Compound; Symmetry; System; Theory; Result
Pb4SSe2Te; R3m; at 2 GPa; HSE06; "cell parameter a 4.333 Å; c-axis lattice parameter 42.46 Å; calculated density 8.272 g cm⁻³; average nearest-neighbour interatomic distance 3.037 Å; shortest S nearest-neighbour distance 2.974 Å; d_max from S to its first coordination shell 2.979 Å"
BaPd2Sn2; C2/m; -; r2SCAN; "cell parameter a 11.60 Å; cell parameter along the b axis 4.744 Å; c-axis lattice parameter 4.939 Å; calculated density 7.699 g cm⁻³; average nearest-neighbour interatomic distance 2.812 Å; cell angle beta (conventional cell) 111.2 °"